amorphous In-Ga oxide (In:Ga = 3:1), In atom (bonded to 6 O; 3.19 Å from the defect) at an O vacancy holding one H (charge -1; as H on metal; the missing O was bonded to 1 In and 2 Ga; nearest metals Ga at 1.7 Å, Ga at 1.9 Å, In at 2.0 Å, In at 3.2 Å and Ga at 3.2 Å) by LAK on r²SCAN geometries (remark: such values missed their lab check, which had only other elements; a learned potential made the glass; it may ionize in a larger cell; metals trap two of the electrons, and in HSE06 such forms are almost never as stable as charge +1) => ¹¹⁵In NMR quadrupolar coupling parameter C_Q -278 MHz
amorphous In-Zn oxide (In:Zn = 1:1), In atom (bonded to 4 O; to 6 O without the defect; 2.73 Å from the defect) at interstitial H (charge +1; as a hydroxyl; nearest metals In at 2.6 Å, In at 2.6 Å, In at 2.7 Å, In at 2.8 Å and In at 2.8 Å) by LAK on r²SCAN geometries (remark: such values missed their lab check, which had only other elements; a learned potential made the glass; includes a lasting rearrangement of the glass) => ¹¹⁵In NMR quadrupolar coupling parameter C_Q 182 MHz
amorphous In-Zn-O with In:Zn = 2:1, In atom (bonded to 5 O; to 6 O without the defect; 2.07 Å from the defect) at an O vacancy (charge +2; the missing O was bonded to 4 In; nearest metals In at 2.0 Å, In at 2.1 Å, In at 2.3 Å, In at 2.6 Å and In at 3.4 Å) by r2SCAN (remark: such values missed their lab check, which had only other elements; a learned potential made the glass) => ¹¹⁵In NMR quadrupolar coupling parameter C_Q -311 MHz, EFG tensor asymmetry 0.41
amorphous In-Ga-Zn-O (In:Ga:Zn = 2:1:2), In atom (bonded to 5 O and 1 H; to 6 O without the defect; 2.15 Å from the defect) at an O vacancy holding two H (charge +2; as one H on metal and a hydroxyl; the missing O was bonded to 2 In, 1 Ga and 1 Zn; nearest metals Zn at 1.9 Å, In at 2.2 Å, Ga at 2.4 Å, In at 2.6 Å and Zn at 3.2 Å) by r2SCAN (remark: such values missed their lab check, which had only other elements; a learned potential made the glass) => ¹¹⁵In NMR quadrupolar coupling parameter C_Q 217 MHz, EFG tensor asymmetry 0.68
amorphous In-Ga-Zn-O (In:Ga:Zn = 3:1:2), In atom (bonded to 6 O at 2.07 to 2.25 Å), defect-free, melt-quenched sample 5 by r²SCAN with semicore states (remark: such values missed their lab check, which had only other elements; a learned potential made the glass) => ¹¹⁵In NMR quadrupolar coupling parameter C_Q -215 MHz
amorphous In-Ga-Zn-O (In:Ga:Zn = 3:2:1), In atom (neighbours O at 2.12, 2.12, 2.14, 2.14 and 2.16 Å; nearest metal Zn at 3.07 Å; 2.2 Å from the defect) at an O vacancy (charge +2; the missing O was bonded to 2 In and 1 Ga; nearest metals In at 2.2 Å, Ga at 2.3 Å, In at 2.6 Å, In at 3.0 Å and Ga at 3.4 Å) by HSE06 on r²SCAN geometries (remark: such values missed their lab check, which had only other elements; a learned potential made the glass) => ¹¹⁵In NMR quadrupolar coupling parameter C_Q 278 MHz, EFG tensor asymmetry 0.57
amorphous In-Ga-Zn oxide (In:Ga:Zn = 4:2:3), In atom (bonded to 6 O at 2.04 to 2.49 Å), defect-free, quenched sample 1 by r²SCAN with semicore states (remark: such values missed their lab check, which had only other elements; a learned potential made the glass) => ¹¹⁵In NMR quadrupolar coupling parameter C_Q -217 MHz
amorphous InGaZnO$_{4}$ quenched at 270 K/ps, In atom (bonded to 6 O at 2.13 to 2.33 Å), defect-free, melt-quenched sample 7 by r²SCAN with semicore states (remark: such values missed their lab check, which had only other elements; a learned potential made the glass) => ¹¹⁵In NMR quadrupolar coupling parameter C_Q -202 MHz
amorphous In-Zn oxide (In:Zn = 1:3), In atom (bonded to 5 O; to 6 O without the defect; 2.61 Å from the defect) at an O vacancy holding one H (charge +1; as H on metal; the missing O was bonded to 2 In and 2 Zn; nearest metals Zn at 1.8 Å, Zn at 2.3 Å, In at 2.5 Å, In at 2.6 Å and Zn at 2.8 Å) by LAK on r²SCAN geometries (remark: such values missed their lab check, which had only other elements; a learned potential made the glass) => ¹¹⁵In NMR quadrupolar coupling parameter C_Q 345 MHz
amorphous In-Ga-O with In:Ga = 1:1, In atom (bonded to 6 O at 2.13 to 2.58 Å), defect-free, melt-quenched sample 2 by r2SCAN (remark: such values missed their lab check, which had only other elements; a learned potential made the glass) => ¹¹⁵In NMR quadrupolar coupling parameter C_Q -172 MHz, EFG tensor asymmetry 0.43
amorphous In-Zn-O with In:Zn = 5:1, In atom (bonded to 6 O at 2.14 to 2.32 Å), defect-free, melt-quenched sample 2 by HSE06 on r²SCAN geometries (remark: such values missed their lab check, which had only other elements; a learned potential made the glass) => ¹¹⁵In NMR quadrupolar coupling parameter C_Q -130 MHz
amorphous In-Ga-Zn-O (In:Ga:Zn = 5:1:6), In atom (bonded to 5 O and 1 H; to 6 O without the defect; 2.25 Å from the defect) at an O vacancy holding one H (charge +1; as H on metal; the missing O was bonded to 4 In; nearest metals In at 1.9 Å, In at 2.3 Å, In at 2.3 Å, In at 2.4 Å and In at 3.8 Å) by LAK on r²SCAN geometries (remark: such values missed their lab check, which had only other elements; a learned potential made the glass) => ¹¹⁵In NMR quadrupolar coupling parameter C_Q -349 MHz